First-principles data

Task: estimate the r2SCAN result for trigonal MoReVO8 in #156.
Answer: magnetic moment per atom 0.18 μ_B/atom

Task: estimate the PBEsol result for the tetragonal Pt2Hf(101) surface in #139 (12.7-Å-thick slab).
Answer: electronic density of states near the Fermi level (within about 0.2 eV) 0.462 states/eV per atom